Simulation summary

r2SCAN+rVV10 predicts that an O atom (bonded to C and Hf; one of 4 alike) of intact adsorbed Hf(OEt)4 on silanol-terminated SiO$_{2}$ (α-cristobalite, (101) face) with 4.9 single ≡Si–OH sites per nm² (surface concentration Γ = 0.61 nm⁻²) (remark: at best metastable, as a reacted form is lower) has a bonded O–C distance of 1.40 angstrom, a bonded O–Hf distance of 1.91 angstrom and a z coordinate relative to the highest non-hydrogen atom of the slab without adsorbate of 2.9 angstrom.

r2SCAN+rVV10 gives an O atom (bonded to C and Hf; accepting an H bond from O) of intact adsorbed Hf(OMe)4 on a-HfO$_{2}$ with OH coverage of 6.7 nm⁻² (surface concentration Γ = 0.84 nm⁻²) (remark: one small patch, and a learned potential made the glass) a bonded O–C distance of 1.40 angstrom, a bonded O–Hf distance of 2.00 angstrom, a H···acceptor distance of the hydrogen bond accepted from O of 1.74 angstrom and a z coordinate relative to the highest non-hydrogen atom of the slab without adsorbate of 0.2 angstrom.

r2SCAN+rVV10 predicts that an O atom (in C2H3O2; bonded to C, and to Al of the surface) of reacted acetic acid (split into C2H3O2 (on Al) and H (on O)) on clean α-Al$_{2}$O$_{3}$(0001) surface (surface concentration Γ = 0.73 nm⁻²) (remark: other products may be lower) has a bonded O–C distance of 1.30 angstrom, a length of the O-Al bond to the substrate of 1.79 angstrom and a z coordinate relative to the highest non-hydrogen atom of the slab without adsorbate of 2.2 angstrom.

r²SCAN gives O in an interstitial position paired with substitutional Ti on the Si site in 4H-silicon carbide [P6$_{3}$mc, #186] (4H, q = 0, Cs symmetry) (remark: the structure may be metastable in r2SCAN) an oxygen–carbon bond distance in the defect center of 1.402 angstrom and a net integrated spin magnetization of 0 Bohr magnetons.

r2SCAN+rVV10 gives an O atom (bonded to C and Al, and to Ru of the surface) of intact adsorbed AlMe2(OiPr) on Ru(0001) with a quarter monolayer of atomic oxygen adsorbed at hcp hollows in a (2×2) arrangement (surface concentration Γ = 0.99 nm⁻²) a bonded O–C distance of 1.46 angstrom, a bonded O–Al distance of 1.86 angstrom, a length of the O-Ru bond to the substrate of 2.16 angstrom and a z coordinate relative to the highest non-hydrogen atom of the slab without adsorbate of 1.0 angstrom.

r2SCAN+rVV10 predicts that an O atom (in CO2; bonded to C) of reacted CO2 (inserted into a surface Si-Si bond) on silicon (100) surface in the 2×1 reconstruction with one hydrogen atom bonded to each dimer atom (surface concentration Γ = 0.85 nm⁻²) (remark: other products may be lower) has a bonded O–C distance of 1.20 angstrom and a z coordinate relative to the highest non-hydrogen atom of the slab without adsorbate of 2.7 angstrom.

r2SCAN+rVV10 predicts that an O atom (bonded to C) of intact adsorbed CO on bare (110) face of RuAl (surface concentration Γ = 1.00 nm⁻²) has a bonded O–C distance of 1.15 angstrom and a z coordinate relative to the highest non-hydrogen atom of the slab without adsorbate of 3.2 angstrom.